rock-salt MgO with 8 Be for Mg in 16 formula units, lowest arrangement found, stress-free, space group P1, pseudocubic axes a ≤ b ≤ c
functional: LDA
remark: not checked against measurements; the rock-salt cell is probably only metastable; the rock-salt cell is far from its ideal form; includes local shifts around the defects
mean Mg polar displacement ⟨ua⟩: 0.033 Å
mean polar displacement Δ_Mg along b: 0.078 Å
c component of the average Mg polar displacement: 0.173 Å
ionic polarisation using formal charges: 37.1 μC cm⁻²

LaIr2B2C [I4/mmm], r2SCAN structure
functional: r²SCAN + Boltzmann transport with a constant relaxation time
remark: this method missed its lab check on Hall coefficients for a constant mean free path
ordinary RH at 295 K (H ∥ a, low-field limit, negative if electron-like): 3.31 ×10⁻¹⁰ m³/C
ordinary weak-field Hall coefficient at 295 K with the field along the c axis (negative for electron-like carriers): 0.980 ×10⁻¹⁰ m³/C
ordinary ⟨RH⟩ (295 K, B → 0, orientation average): 2.54 ×10⁻¹⁰ m³/C